| Formula | Space group | System | Method | Remark | net magnetic moment of the simulation cell (spin only) [μB] | Maximum site-projected spin moment [μB] |
|---|---|---|---|---|---|---|
| Al1 F6 Na1 Tl2 | Fm3̄m | Zn(Tl) defect, 1 in 8 | r2SCAN+D3(BJ) | - | 1 | 0.330 |
| Bi1 Ga1 O3 | Pmc2₁ | Sn(Bi) defect, 1 in 6 | LDA | - | 1 | 0.582 |
| cristobalite-type GeO₂ | P4₁2₁2 | neutral V(Ge) defect, 24-atom cell | PBEsol | - | 4 | 0.808 |
| Ge1 Hf2 O8 Sn1 | Pmmm | N(O) defect (next to 1 Hf and 2 Sn), 1 in 24 | PBEsol | - | 1 | 0.684 |
| CaSiN2 | Pna21 | C substituting for N (site 1 of 2), 1 in 16 | BLYP | - | 1 | 0.631 |
| Cs5Nb2S4Br9 | Immm | neutral Nb interstitial, 40-atom cell | vdW-DF2 | - | 1 | 0.317 |
| GaS | R-3m | Ir substituting for Ga, 1 in 14 | LDA | - | 2 | 0.863 |
| Cd1 S1 | Pmmn | As(S) defect (site 1 of 2), 1 in 12 | TASK | doubtful: the moment doesn't fit the electron count, so bands are partly filled on this k-mesh | 0.781 | 0.212 |